Computed values

Within DFT (LDA), 1T-HfS2 [P-3m1] is found to have a directional harmonic mean hole mass ⟨1/m$_{h}$*⟩⁻¹ of 0.721 m₀.

Within DFT-PBEsol, the neutral Ge vacancy (VGe) in Ti$_{2}$GeN [R$\bar{3}$m] (28-atom cell, μ$_{i}$ = μ$_{i}$(pure element)) is found to have a formation enthalpy of 1.55 eV.

Within DFT-HSE06, a Mg$_{2}$AgAlSe$_{4}$(100) slab [I$\bar{4}$2m] (11.9 Å thick film) is found to have an EA of 4.46 eV.

Sc$_{3}$NiCu$_{2}$ [Cmmm] was studied in r2SCAN+rVV10, where its formation energy from the elements equals -0.35 eV atom⁻¹.

A Mo substitutional on Zr (MoZr) (13-fold site) in Co$_{2}$Zr$_{3}$Si$_{4}$ [C2/m] (1 out of 9) was studied in optB88-vdW (remark: doubtful: it includes the strain energy of another functional's geometry), where its ΔE$_{sub}$ equals 1.66 eV.

Within DFT (LDA), a two-dimensional structure of V$_{2}$CS$_{2}$ [P$\bar{3}$m1] (thickness of 3 layers) is found to have a calculated E$_{g}$ of 0.00 eV.

a RbGaPH(11$\bar{2}$0) slab [P3m1] (5.9 Å thick film) was studied in DFT-HSE06, where its film thickness (nucleus to nucleus) equals 5.755 angstrom and its shortest interatomic distance equals 1.606 angstrom.

Within HISS+SOC, Ta2RuPt [C2/m] is found to have a density of states within about 0.2 eV of the Fermi energy of 0.477 states/eV per atom.

Y$_{9}$ZrIn$_{6}$ [P1] (two widely spaced dopants) was studied in r2SCAN+SOC (remark: doubtful: it includes the strain energy of another functional's geometry), where its pairwise interaction energy ΔE$_{int}$ (positive = repulsive) equals 0.654 eV.

Within DFT-PBEsol, the neutral I vacancy (VI) (site 1 of 2) in Sr$_{2}$TlInI$_{6}$ [R3] (supercell of 30 atoms) is found to have a total spin moment per cell of 1 μ_B and a largest local spin magnetic moment μ$_{spin}$ of 0.083 μ_B.

A Fe substitutional on Si (FeSi) in Cu$_{2}$HgSiS$_{2}$Se$_{2}$ [Fmm2] (1 out of 4) was studied in r2SCAN+rVV10, where its total spin moment per cell equals 4 μ_B and its largest local spin magnetic moment μ$_{spin}$ equals 3.436 μ_B.

A Mg substitutional on In (MgIn) (4-fold site) in Ni$_{3}$In$_{7}$ [Im$\bar{3}$m] (1 out of 28) was studied in DFT-r2SCAN, where its ΔE$_{sub}$ equals 0.00 eV.

Sc4Ir2Rh [R-3m] was studied in r2SCAN+rVV10, where its mean atomic volume equals 18.4 Å³/atom.

a SrCuRhSb$_{2}$(100) slab [P4/nmm] (4.5 Å thick film) was studied in WC, where its surface energy equals 0.75 J/m^2.

a WPt$_{8}$(001) slab [I4/mmm] (7.8 Å thick film) was studied in r2SCAN+SOC, where its density of states within about 0.2 eV of the Fermi energy equals 1.035 states/eV per atom.

a HgZnS$_{2}$(010) slab [Pna2$_{1}$] (15.9 Å thick film) was studied in DFT-r2SCAN, where its EA equals 4.49 eV.